{"formula": "an O vacancy near the interface of amorphous SiO2 on monolayer MoS2", "case": "3.2 Å into the amorphous SiO2 from interface 2, at a site bonded to 2 Si", "xc": "HISS", "remark": "one site in one model; shallow levels aren't counted", "charge state stable throughout the bandgap of single-layer MoS₂ [e]": 0.00}
{"formula": "an O dangling bond (backed by two Hf) with F in place of the O near the interface of amorphous HfO2 on monolayer MoS2", "case": "1.4 Å into the amorphous HfO2 from interface 2", "xc": "HSE06+D3(BJ)", "remark": "one site in one model; shallow levels aren't counted", "charge state stable throughout the bandgap of single-layer MoS₂ [e]": 0.00}
{"formula": "O dangling bond (backed by two Al) with F in place of the O near the interface of amorphous Al2O3 on monolayer MoS2", "case": "2.1 Å into the amorphous Al2O3 from interface 2", "xc": "r2SCAN+rVV10", "remark": "one site in one model; shallow levels aren't counted", "charge state stable throughout the bandgap of single-layer MoS₂ [e]": 0.00}